near-interfacial V_O defect containing 2 added H atoms, a-HfO₂ on a-InGa₃Zn₂O₈ (a-HfO₂ side of interface 1, d = 1.0 Å) was studied in DFT (r2SCAN) (remark: one site in one model; one charge is only metastable; the same calculation in HSE06 missed its lab check), where its +2/0 trap level above the valence band edge of amorphous InGa₃Zn₂O₈ equals 2.66 eV.
an O vacancy near the interface of amorphous Al2O3 on amorphous InGa3Zn2O8 (1.9 Å into the amorphous Al2O3 from interface 2, at a site bonded to 2 Al) was studied in hybrid DFT (HSE06) (remark: one site in one model; one charge is only metastable; not converged with the cell's size; a lower structure may be missing; this method missed its lab check), where its +2/+1 trap level above the valence band edge of amorphous InGa₃Zn₂O₈ equals 4.59 eV, its (+2/+1) charge transition level below the CBM of amorphous InGa₃Zn₂O₈ equals -1.72 eV, its +2/+1 trap level above the valence band edge of amorphous Al₂O₃ equals 4.24 eV, its (+2/+1) charge transition level below the CBM of amorphous Al₂O₃ equals 1.19 eV, its +2/0 trap level above the valence band edge of amorphous InGa₃Zn₂O₈ equals 3.88 eV and its (+2/0) charge transition level below the CBM of amorphous InGa₃Zn₂O₈ equals -1.02 eV.